Relaxed structures from a DFT study of the etch step (*N)HfF3 + HCl(g) → *NH + HfClF3(g) (HCl breaking the last Hf-N back bond; once the site has reacted with 2 HF; Hf in place of the reacting Si atom; the site also has a dative bond to *NH2) on β-Si3N4(0001) with 6.0 NH2 and 6.0 NH per nm²

They can include metastable forms and reference structures, such as a clean host or a free molecule. Learned potentials proposed many of the starting structures, and made any amorphous part.

A slab (ClF3H46HfN68Si44), relaxed in r2SCAN+rVV10 with the first 60 atoms held:
163
Lattice="13.1581 0 0 -6.5791 11.3953 0 0 0 25" pbc="T T F"
H 10.907 0.976 6
H 6.859 1.361 6
H 1.971 1.461 6
H 4.328 4.775 6
H 0.28 5.159 6
H 8.55 5.26 6
H -2.251 8.573 6
H 6.859 8.958 6
H 1.971 9.058 6
H 4.546 1.866 6.36
H -0.657 2.727 6.36
H 9.269 3.005 6.359
H -2.033 5.664 6.36
H 5.922 6.525 6.36
H 2.689 6.803 6.359
H 4.546 9.463 6.36
H -0.657 10.323 6.36
H -3.89 10.602 6.359
N 8.772 0 7.197
Si 10.487 0.212 7.197
Si 7.731 1.379 7.197
Si 1.52 2.207 7.197
N -0.203 2.392 7.197
N 4.609 2.426 7.197
N 8.752 2.779 7.197
N 2.193 3.798 7.197
Si 3.908 4.011 7.197
Si 1.152 5.177 7.197
Si 8.099 6.006 7.197
N -1.97 6.225 7.197
N 6.376 6.191 7.197
N 2.173 6.577 7.197
N -4.386 7.597 7.197
Si -2.672 7.809 7.197
Si 7.731 8.975 7.197
Si 1.52 9.804 7.197
N -0.203 9.989 7.197
N 4.609 10.023 7.197
N -4.406 10.375 7.197
N 4.386 0 8.649
N 10.985 1.02 8.649
N 1.97 1.372 8.649
N 6.783 1.406 8.649
Si 5.059 1.591 8.649
Si -1.152 2.42 8.649
Si 9.251 3.586 8.649
N -2.193 3.799 8.649
N 4.406 4.818 8.649
N 0.203 5.205 8.649
N 8.549 5.171 8.649
Si -1.52 5.389 8.649
Si 5.427 6.218 8.649
Si 2.672 7.384 8.649
N 4.386 7.597 8.649
N -2.173 8.617 8.649
N 1.97 8.969 8.649
N 6.782 9.003 8.649
Si 5.059 9.188 8.649
Si -1.152 10.017 8.649
Si -3.908 11.183 8.649
N 8.775 0.013 10.108
Si 10.494 0.201 10.107
Si 7.74 1.397 10.101
Si 1.508 2.22 10.086
N -0.221 2.409 10.112
N 4.625 2.417 10.091
N 8.77 2.796 10.1
N 2.198 3.808 10.143
Si 3.919 3.994 10.095
Si 1.162 5.195 10.102
Si 8.086 6 10.102
N -1.954 6.203 10.102
N 6.358 6.177 10.099
N 2.176 6.6 10.107
N 8.771 7.582 10.107
Si -2.672 7.789 10.099
Si 7.736 8.969 10.105
Si 1.51 9.819 10.1
N -0.216 9.984 10.09
N 4.625 10.013 10.102
N -4.4 10.368 10.085
N 1.997 1.347 11.45
N 6.789 1.434 11.55
Si 5.074 1.549 11.532
N -2.188 8.584 11.55
Si -1.175 9.977 11.541
Si -3.907 11.176 11.536
N 10.988 0.995 11.577
Si -1.168 2.401 11.566
Si 9.245 3.602 11.565
N 4.418 4.79 11.568
N 0.228 5.198 11.574
N 8.535 5.176 11.558
Si -1.5 5.391 11.571
Si 5.416 6.216 11.557
Si 2.665 7.451 11.553
N 4.387 7.598 11.628
N 1.967 9.016 11.554
N 6.809 8.981 11.564
Si 5.098 9.18 11.56
N -2.19 11.37 11.623
N -2.178 3.795 11.692
H 2.19 1.969 12.227
N 4.506 2.379 12.925
N 8.726 2.73 12.935
N -0.186 9.959 12.911
N 4.596 10.044 12.946
N -4.458 10.381 12.927
Si 10.442 0.177 13.032
H 0.247 1.335 12.966
Si 7.707 1.355 13.025
Si 3.885 3.956 12.966
Si 1.209 5.231 12.994
Si 8.107 6.018 13.019
N -2.008 6.245 12.964
N 6.402 6.19 12.954
N 2.139 6.638 12.958
Si -2.689 7.831 13.036
Si 1.496 9.813 13.045
N -0.224 2.243 13.083
N 8.765 7.596 13.132
Si 7.74 8.987 13.059
N 2.169 11.394 13.1
N 2.245 3.918 13.301
H 4.008 1.743 13.543
H -2.531 5.629 13.592
H -1.012 2.075 13.733
H 9.415 2.783 13.678
H 5.976 6.73 13.709
H 2.768 6.815 13.746
H -0.656 10.352 13.715
H 4.519 9.431 13.757
H -3.963 10.639 13.772
N 8.677 5.202 14.431
H -0.73 5.29 14.402
N 10.82 0.988 14.51
N 6.829 1.36 14.494
H 5.659 4.47 14.513
N 4.647 4.59 14.523
N 0.253 5.046 14.49
N -2.265 8.693 14.459
H 5.92 1.784 14.568
H 8.35 4.269 14.635
N 1.745 9.125 14.586
N 6.978 9.12 14.574
F 2.264 1.323 14.665
H 1.396 8.185 14.703
H 6.483 9.982 14.745
H 4.478 5.608 14.782
H -1.319 8.687 14.808
Hf 1.216 2.944 14.877
H 6.456 8.37 15.012
H 2.65 9.156 15.036
H 6.95 0.585 15.127
H 11.653 0.837 15.061
H 10.038 1.084 15.143
H 0.629 5.633 15.233
H -2.939 8.65 15.21
H 4.238 4.066 15.303
H 8.702 5.772 15.266
Cl 4.334 7.413 15.43
F -0.301 2.381 15.96
F 2.362 3.729 16.225

A slab (ClF3H46HfN68Si44), relaxed in r2SCAN+rVV10 with the first 60 atoms held:
163
Lattice="13.1581 0 0 -6.5791 11.3953 0 0 0 25" pbc="T T F"
H 10.907 0.976 6
H 6.859 1.361 6
H 1.971 1.461 6
H 4.328 4.775 6
H 0.28 5.159 6
H 8.55 5.26 6
H -2.251 8.573 6
H 6.859 8.958 6
H 1.971 9.058 6
H 4.546 1.866 6.36
H -0.657 2.727 6.36
H 9.269 3.005 6.359
H -2.033 5.664 6.36
H 5.922 6.525 6.36
H 2.689 6.803 6.359
H 4.546 9.463 6.36
H -0.657 10.323 6.36
H -3.89 10.602 6.359
N 8.772 0 7.197
Si 10.487 0.212 7.197
Si 7.731 1.379 7.197
Si 1.52 2.207 7.197
N -0.203 2.392 7.197
N 4.609 2.426 7.197
N 8.752 2.779 7.197
N 2.193 3.798 7.197
Si 3.908 4.011 7.197
Si 1.152 5.177 7.197
Si 8.099 6.006 7.197
N -1.97 6.225 7.197
N 6.376 6.191 7.197
N 2.173 6.577 7.197
N -4.386 7.597 7.197
Si -2.672 7.809 7.197
Si 7.731 8.975 7.197
Si 1.52 9.804 7.197
N -0.203 9.989 7.197
N 4.609 10.023 7.197
N -4.406 10.375 7.197
N 4.386 0 8.649
N 10.985 1.02 8.649
N 1.97 1.372 8.649
N 6.783 1.406 8.649
Si 5.059 1.591 8.649
Si -1.152 2.42 8.649
Si 9.251 3.586 8.649
N -2.193 3.799 8.649
N 4.406 4.818 8.649
N 0.203 5.205 8.649
N 8.549 5.171 8.649
Si -1.52 5.389 8.649
Si 5.427 6.218 8.649
Si 2.672 7.384 8.649
N 4.386 7.597 8.649
N -2.173 8.617 8.649
N 1.97 8.969 8.649
N 6.782 9.003 8.649
Si 5.059 9.188 8.649
Si -1.152 10.017 8.649
Si -3.908 11.183 8.649
N 8.779 0.009 10.108
Si 10.495 0.204 10.107
Si 7.742 1.394 10.097
Si 1.512 2.221 10.09
N -0.22 2.404 10.109
N 4.626 2.416 10.084
N 8.768 2.798 10.1
N 2.199 3.806 10.141
Si 3.924 4 10.119
Si 1.163 5.189 10.103
Si 8.081 5.999 10.105
N -1.954 6.201 10.103
N 6.358 6.191 10.103
N 2.17 6.6 10.103
N 8.773 7.588 10.131
Si -2.662 7.787 10.103
Si 7.743 8.975 10.085
Si 1.512 9.815 10.101
N -0.214 9.976 10.087
N 4.627 10.015 10.099
N -4.399 10.371 10.085
N 1.989 1.345 11.462
N 6.796 1.415 11.538
Si 5.078 1.559 11.528
Si -1.163 9.983 11.541
Si -3.89 11.192 11.528
N 10.999 0.988 11.581
Si -1.158 2.401 11.565
Si 9.244 3.601 11.568
N 4.415 4.785 11.584
N 0.229 5.195 11.573
N 8.542 5.185 11.566
Si -1.494 5.379 11.568
Si 5.4 6.199 11.564
Si 2.655 7.437 11.555
N 4.378 7.599 11.626
N -2.168 8.576 11.561
N 1.961 9.008 11.558
N 6.802 9.009 11.552
Si 5.072 9.174 11.551
N -2.181 11.366 11.611
N -2.181 3.788 11.686
H 2.246 1.979 12.218
N 4.527 2.383 12.89
N 8.727 2.725 12.939
N 6.422 6.271 12.93
Si 7.802 8.963 12.94
N -0.19 9.984 12.926
N -4.405 10.356 12.927
Si 10.441 0.19 13.038
H 0.253 1.369 13.007
Si 7.7 1.352 13.015
Si 1.219 5.195 12.998
Si 8.096 6.011 13.03
N -2.028 6.221 12.96
N 2.133 6.623 12.962
Si -2.65 7.819 13.045
Si 1.495 9.806 13.049
N 4.605 10.039 12.961
N -0.214 2.281 13.069
Si 3.953 3.974 13.085
N 2.169 11.386 13.109
N -4.373 7.598 13.204
N 2.266 3.911 13.315
H 4.215 1.763 13.63
H -2.553 5.604 13.584
H -0.558 10.614 13.635
H -0.974 2.186 13.749
H 9.451 2.715 13.654
H 2.819 6.73 13.71
H 4.325 9.385 13.697
H -3.735 10.443 13.687
H 5.91 6.529 13.775
H 6.26 10.073 14.315
N 6.732 1.265 14.426
H -0.754 5.236 14.364
N 8.646 5.183 14.44
N 10.769 0.997 14.521
N 0.231 5.019 14.474
N -2.23 8.705 14.458
N 6.843 9.247 14.48
H 8.333 4.233 14.58
N 4.635 4.488 14.559
H 5.642 4.531 14.626
H -1.255 8.907 14.629
N 1.775 9.09 14.57
H 6.074 1.986 14.679
H 1.435 8.144 14.668
F 2.336 1.331 14.766
H 6.144 8.52 14.833
Hf 1.307 2.969 14.928
H 11.631 1.078 15.045
H 2.673 9.131 15.037
H 4.241 5.24 15.109
H 7.122 0.797 15.231
H 10 0.932 15.174
H 0.574 5.613 15.226
H 7.491 9.456 15.237
H 8.58 5.715 15.297
H -2.677 8.373 15.302
Cl 4.568 7.625 15.467
F -0.26 2.192 15.837
F 2.052 3.865 16.435

A slab (F3H45HfN68Si44), relaxed in r2SCAN+rVV10 with the first 60 atoms held:
161
Lattice="13.1581 0 0 -6.5791 11.3953 0 0 0 25" pbc="T T F"
H 10.907 0.976 6
H 6.859 1.361 6
H 1.971 1.461 6
H 4.328 4.775 6
H 0.28 5.159 6
H 8.55 5.26 6
H -2.251 8.573 6
H 6.859 8.958 6
H 1.971 9.058 6
H 4.546 1.866 6.36
H -0.657 2.727 6.36
H 9.269 3.005 6.359
H -2.033 5.664 6.36
H 5.922 6.525 6.36
H 2.689 6.803 6.359
H 4.546 9.463 6.36
H -0.657 10.323 6.36
H -3.89 10.602 6.359
N 8.772 0 7.197
Si 10.487 0.212 7.197
Si 7.731 1.379 7.197
Si 1.52 2.207 7.197
N -0.203 2.392 7.197
N 4.609 2.426 7.197
N 8.752 2.779 7.197
N 2.193 3.798 7.197
Si 3.908 4.011 7.197
Si 1.152 5.177 7.197
Si 8.099 6.006 7.197
N -1.97 6.225 7.197
N 6.376 6.191 7.197
N 2.173 6.577 7.197
N -4.386 7.597 7.197
Si -2.672 7.809 7.197
Si 7.731 8.975 7.197
Si 1.52 9.804 7.197
N -0.203 9.989 7.197
N 4.609 10.023 7.197
N -4.406 10.375 7.197
N 4.386 0 8.649
N 10.985 1.02 8.649
N 1.97 1.372 8.649
N 6.783 1.406 8.649
Si 5.059 1.591 8.649
Si -1.152 2.42 8.649
Si 9.251 3.586 8.649
N -2.193 3.799 8.649
N 4.406 4.818 8.649
N 0.203 5.205 8.649
N 8.549 5.171 8.649
Si -1.52 5.389 8.649
Si 5.427 6.218 8.649
Si 2.672 7.384 8.649
N 4.386 7.597 8.649
N -2.173 8.617 8.649
N 1.97 8.969 8.649
N 6.782 9.003 8.649
Si 5.059 9.188 8.649
Si -1.152 10.017 8.649
Si -3.908 11.183 8.649
N 8.774 0.005 10.121
Si 10.493 0.2 10.105
Si 7.737 1.392 10.1
Si 1.515 2.219 10.089
N -0.219 2.403 10.11
N 4.626 2.416 10.091
N 8.769 2.792 10.099
N 2.198 3.807 10.136
Si 3.922 3.999 10.108
Si 1.163 5.189 10.096
Si 8.085 6.004 10.1
N -1.957 6.207 10.099
N 6.361 6.185 10.094
N 2.174 6.597 10.1
N 8.774 7.59 10.123
Si -2.666 7.796 10.104
Si 7.74 8.978 10.101
Si 1.505 9.811 10.098
N -0.218 9.986 10.095
N 4.622 10.012 10.097
N -4.394 10.374 10.093
N 2.007 1.354 11.459
N 6.788 1.424 11.547
N 1.958 8.987 11.549
N 10.985 0.998 11.575
Si 5.067 1.577 11.552
Si -1.162 2.401 11.561
Si 9.248 3.601 11.561
N 4.411 4.8 11.563
N 0.217 5.197 11.559
N 8.55 5.179 11.552
Si -1.505 5.389 11.563
Si 5.416 6.203 11.557
Si 2.669 7.421 11.554
N 4.387 7.597 11.646
N -2.168 8.591 11.557
N 6.801 8.999 11.554
Si 5.087 9.18 11.554
Si -1.162 9.993 11.56
Si -3.903 11.183 11.553
N -2.178 3.791 11.689
N -2.184 11.38 11.656
H 2.242 1.999 12.211
N 4.543 2.438 12.929
N 8.735 2.725 12.936
N 6.435 6.221 12.924
N -0.164 9.974 12.944
N 4.586 10.051 12.939
N -4.477 10.378 12.944
Si 10.438 0.19 13.029
H 0.252 1.326 12.954
Si 7.699 1.361 13.013
Si 3.918 4.029 13.047
Si 1.2 5.181 12.976
Si 8.123 6.024 13.009
N -2.025 6.241 12.952
N 2.15 6.593 12.961
Si -2.674 7.838 13.037
Si 7.722 8.973 13.031
Si 1.527 9.796 13.021
N -0.22 2.233 13.073
N 2.159 11.392 13.135
N -4.378 7.611 13.173
N 2.233 3.872 13.267
H 4.15 1.808 13.623
H -2.55 5.624 13.577
H 2.936 6.502 13.607
H 6.077 6.862 13.63
H 4.216 9.415 13.645
H -0.531 10.614 13.646
H -1 2.076 13.727
H 9.443 2.763 13.661
H -3.918 10.582 13.766
H -0.771 5.244 14.331
N 6.721 1.29 14.426
N 4.421 4.919 14.436
N 0.208 5 14.448
N 8.691 5.19 14.417
N -2.233 8.713 14.447
N 6.733 8.868 14.444
N 2.125 9.021 14.441
N 10.808 0.993 14.512
H 6.051 2.022 14.609
H 8.314 4.269 14.592
H 5.402 5.083 14.596
H 1.846 8.075 14.645
H -1.257 8.863 14.646
H 6.104 9.635 14.633
F 2.362 1.34 14.768
Hf 1.246 2.924 14.857
H 11.659 0.927 15.053
H 10.03 1.107 15.144
H 0.559 5.586 15.202
H 7.159 0.957 15.272
H 3.925 4.694 15.29
H 8.676 5.749 15.26
H -2.759 8.5 15.28
H 7.243 8.617 15.28
H 2.166 9.594 15.271
F -0.271 2.239 15.906
F 2.151 3.867 16.283

A slab (ClF3H46HfN68Si44), relaxed in r2SCAN+rVV10 with the first 60 atoms held:
163
Lattice="13.1581 0 0 -6.5791 11.3953 0 0 0 25" pbc="T T F"
H 10.907 0.976 6
H 6.859 1.361 6
H 1.971 1.461 6
H 4.328 4.775 6
H 0.28 5.159 6
H 8.55 5.26 6
H -2.251 8.573 6
H 6.859 8.958 6
H 1.971 9.058 6
H 4.546 1.866 6.36
H -0.657 2.727 6.36
H 9.269 3.005 6.359
H -2.033 5.664 6.36
H 5.922 6.525 6.36
H 2.689 6.803 6.359
H 4.546 9.463 6.36
H -0.657 10.323 6.36
H -3.89 10.602 6.359
N 8.772 0 7.197
Si 10.487 0.212 7.197
Si 7.731 1.379 7.197
Si 1.52 2.207 7.197
N -0.203 2.392 7.197
N 4.609 2.426 7.197
N 8.752 2.779 7.197
N 2.193 3.798 7.197
Si 3.908 4.011 7.197
Si 1.152 5.177 7.197
Si 8.099 6.006 7.197
N -1.97 6.225 7.197
N 6.376 6.191 7.197
N 2.173 6.577 7.197
N -4.386 7.597 7.197
Si -2.672 7.809 7.197
Si 7.731 8.975 7.197
Si 1.52 9.804 7.197
N -0.203 9.989 7.197
N 4.609 10.023 7.197
N -4.406 10.375 7.197
N 4.386 0 8.649
N 10.985 1.02 8.649
N 1.97 1.372 8.649
N 6.783 1.406 8.649
Si 5.059 1.591 8.649
Si -1.152 2.42 8.649
Si 9.251 3.586 8.649
N -2.193 3.799 8.649
N 4.406 4.818 8.649
N 0.203 5.205 8.649
N 8.549 5.171 8.649
Si -1.52 5.389 8.649
Si 5.427 6.218 8.649
Si 2.672 7.384 8.649
N 4.386 7.597 8.649
N -2.173 8.617 8.649
N 1.97 8.969 8.649
N 6.782 9.003 8.649
Si 5.059 9.188 8.649
Si -1.152 10.017 8.649
Si -3.908 11.183 8.649
N 8.773 0.009 10.124
Si 10.495 0.198 10.107
Si 7.739 1.394 10.089
Si 1.515 2.22 10.088
N -0.218 2.404 10.109
N 4.623 2.416 10.089
N 8.77 2.793 10.101
N 2.2 3.807 10.135
Si 3.923 4.001 10.108
Si 1.165 5.189 10.095
Si 8.086 6.005 10.098
N -1.953 6.21 10.098
N 6.361 6.18 10.093
N 2.177 6.595 10.098
N 8.774 7.588 10.111
Si -2.666 7.8 10.11
Si 7.738 8.973 10.1
Si 1.506 9.809 10.101
N -0.218 9.993 10.101
N 4.62 10.01 10.098
N -4.398 10.373 10.095
N 2.005 1.358 11.461
N 6.78 1.438 11.543
Si 5.049 1.566 11.539
N 8.548 5.178 11.55
Si 2.674 7.421 11.55
N 1.973 8.991 11.547
N 6.797 8.989 11.548
N 10.992 0.996 11.579
Si -1.161 2.403 11.559
Si 9.257 3.612 11.558
N 4.428 4.782 11.57
N 0.224 5.189 11.558
Si -1.497 5.395 11.563
Si 5.425 6.197 11.562
N 4.392 7.587 11.643
N -2.179 8.596 11.565
Si 5.088 9.172 11.555
Si -1.165 9.989 11.57
Si -3.912 11.183 11.552
N -2.193 11.378 11.639
N -2.173 3.795 11.683
H 2.182 2.006 12.226
Si 7.76 1.348 12.942
N 8.756 2.73 12.943
N 6.443 6.21 12.931
N 2.169 6.574 12.948
N -0.152 10.01 12.933
N 4.59 10.038 12.944
N -4.489 10.387 12.947
Si 10.461 0.182 13.037
H 0.193 1.325 13.018
N 4.528 2.399 12.954
Si 1.209 5.174 12.973
Si 8.136 6.036 13.007
N -1.998 6.247 12.951
Si 7.718 8.974 13.029
Si 1.528 9.78 13.034
N -0.238 2.255 13.081
Si 3.919 4.024 13.053
N -4.38 7.623 13.12
Si -2.668 7.83 13.062
N 2.173 11.387 13.127
N 2.238 3.857 13.267
H 3.959 1.782 13.532
H 9.511 2.683 13.624
H -2.512 5.635 13.59
H 2.951 6.494 13.601
H 6.092 6.865 13.63
H -1.021 2.17 13.741
H 4.203 9.415 13.655
H -0.605 10.195 13.828
H -4.228 10.846 13.812
H 5.857 2.017 14.131
N 6.741 1.55 14.43
N 4.443 4.894 14.437
H -0.751 5.232 14.354
N 8.746 5.237 14.409
N 6.751 8.863 14.448
N 2.129 9.008 14.443
N 10.77 1.007 14.523
N 0.234 5.009 14.46
H 1.869 8.038 14.543
H 8.444 4.303 14.631
H 5.417 5.109 14.575
N -2.219 8.495 14.555
F 2.287 1.307 14.691
H 6.097 9.6 14.663
Hf 1.25 2.948 14.887
H -1.266 8.603 14.87
H 6.52 0.651 15.006
H 11.638 1.016 15.042
H -2.781 9.199 15.008
H 7.207 2.164 15.092
H 10.021 0.855 15.187
H 0.576 5.626 15.194
H 8.848 5.81 15.235
H 3.965 4.68 15.303
H 7.247 8.566 15.276
H 1.817 9.515 15.272
F -0.293 2.282 15.891
Cl -0.252 10.615 16.174
F 2.227 3.827 16.288

A slab (F3H45HfN68Si44), relaxed in r2SCAN+rVV10 with the first 60 atoms held:
161
Lattice="13.1581 0 0 -6.5791 11.3953 0 0 0 25" pbc="T T F"
H 10.907 0.976 6
H 6.859 1.361 6
H 1.971 1.461 6
H 4.328 4.775 6
H 0.28 5.159 6
H 8.55 5.26 6
H -2.251 8.573 6
H 6.859 8.958 6
H 1.971 9.058 6
H 4.546 1.866 6.36
H -0.657 2.727 6.36
H 9.269 3.005 6.359
H -2.033 5.664 6.36
H 5.922 6.525 6.36
H 2.689 6.803 6.359
H 4.546 9.463 6.36
H -0.657 10.323 6.36
H -3.89 10.602 6.359
N 8.772 0 7.197
Si 10.487 0.212 7.197
Si 7.731 1.379 7.197
Si 1.52 2.207 7.197
N -0.203 2.392 7.197
N 4.609 2.426 7.197
N 8.752 2.779 7.197
N 2.193 3.798 7.197
Si 3.908 4.011 7.197
Si 1.152 5.177 7.197
Si 8.099 6.006 7.197
N -1.97 6.225 7.197
N 6.376 6.191 7.197
N 2.173 6.577 7.197
N -4.386 7.597 7.197
Si -2.672 7.809 7.197
Si 7.731 8.975 7.197
Si 1.52 9.804 7.197
N -0.203 9.989 7.197
N 4.609 10.023 7.197
N -4.406 10.375 7.197
N 4.386 0 8.649
N 10.985 1.02 8.649
N 1.97 1.372 8.649
N 6.783 1.406 8.649
Si 5.059 1.591 8.649
Si -1.152 2.42 8.649
Si 9.251 3.586 8.649
N -2.193 3.799 8.649
N 4.406 4.818 8.649
N 0.203 5.205 8.649
N 8.549 5.171 8.649
Si -1.52 5.389 8.649
Si 5.427 6.218 8.649
Si 2.672 7.384 8.649
N 4.386 7.597 8.649
N -2.173 8.617 8.649
N 1.97 8.969 8.649
N 6.782 9.003 8.649
Si 5.059 9.188 8.649
Si -1.152 10.017 8.649
Si -3.908 11.183 8.649
N 8.774 0.006 10.121
Si 10.493 0.201 10.105
Si 7.738 1.393 10.1
Si 1.515 2.218 10.09
N -0.218 2.402 10.111
N 4.627 2.418 10.091
N 8.77 2.793 10.1
N 2.198 3.806 10.137
Si 3.922 4 10.108
Si 1.163 5.188 10.096
Si 8.085 6.005 10.098
N -1.956 6.209 10.098
N 6.36 6.183 10.094
N 2.174 6.597 10.1
N 8.774 7.59 10.114
Si -2.668 7.798 10.104
Si 7.738 8.975 10.099
Si 1.505 9.812 10.097
N -0.218 9.985 10.095
N 4.62 10.013 10.096
N -4.392 10.372 10.098
N 2.012 1.357 11.464
N 6.791 1.427 11.547
N 1.959 8.989 11.549
N 6.797 8.987 11.548
N 10.984 1 11.574
Si 5.071 1.58 11.551
Si -1.166 2.407 11.56
Si 9.246 3.606 11.562
N 4.409 4.8 11.564
N 0.218 5.196 11.558
N 8.55 5.183 11.55
Si -1.504 5.393 11.562
Si 5.417 6.202 11.558
Si 2.668 7.422 11.554
N 4.386 7.596 11.648
N -2.176 8.596 11.558
Si 5.087 9.178 11.552
Si -1.161 9.99 11.56
Si -3.896 11.185 11.553
N -2.18 3.796 11.687
N -2.178 11.383 11.653
H 2.261 2.009 12.206
H 0.265 1.347 12.937
N 4.544 2.44 12.928
N 8.73 2.734 12.938
N 6.435 6.214 12.927
N -0.16 9.984 12.943
N 4.593 10.053 12.938
N -4.479 10.385 12.948
Si 10.441 0.192 13.028
Si 7.703 1.365 13.013
Si 3.917 4.032 13.05
Si 1.199 5.184 12.974
Si 8.126 6.032 13.006
N -2.012 6.247 12.951
N 2.148 6.595 12.961
Si -2.675 7.832 13.047
Si 7.718 8.977 13.027
Si 1.53 9.799 13.02
N 8.742 0.001 13.134
N -0.224 2.243 13.07
N -4.383 7.622 13.138
N 2.231 3.874 13.273
H 4.171 1.807 13.63
H -2.525 5.631 13.586
H 2.932 6.509 13.61
H 6.074 6.849 13.637
H 4.222 9.418 13.644
H -0.516 10.633 13.642
H -1.003 2.061 13.721
H 9.419 2.804 13.678
H -4.291 10.894 13.804
H -0.769 5.247 14.343
N 6.723 1.292 14.428
N 4.422 4.916 14.44
N 8.708 5.22 14.418
N 6.75 8.884 14.449
N 2.129 9.026 14.439
N 10.822 0.983 14.513
N 0.213 5.01 14.453
N -2.186 8.518 14.539
H 6.073 2.041 14.616
H 5.403 5.08 14.602
H -1.207 8.759 14.609
F 2.267 1.29 14.742
H 8.309 4.325 14.656
H 1.841 8.085 14.653
H 6.105 9.632 14.654
Hf 1.226 2.939 14.859
H -2.741 9.282 14.897
H 11.669 0.902 15.056
H 10.049 1.147 15.139
H 0.562 5.607 15.199
H 8.801 5.81 15.234
H 7.173 0.968 15.272
H 3.926 4.689 15.294
H 7.248 8.593 15.278
H 2.174 9.605 15.265
F -0.302 2.303 15.916
F 2.186 3.826 16.282
